Calculations on monoclinic Cd<sub>2</sub>Sn<sub>2</sub>STe<sub>2</sub>Se (space group Pm) with r²SCAN+rVV10 yield a mean distance from the Cd site to its 3 nearest neighbours of 2.873 Å.